DFT-HSE06 gives a native Si interstitial in zinc-blende Si$_{0.5}$Ge$_{0.5}$ (chemically ordered alloy, total spin moment of 0 μ_B in the +2 charge state and 1 μ_B in the +1 charge state) (remark: it has rearranged away from the named sites; one charge is never the lowest (negative U)) a mass-weighted displacement ΔQ between the charge states (+2/+1) of 7.53 amu^½ Å and a largest displacement of an atom between the charge states (+2/+1) of 0.72 Å.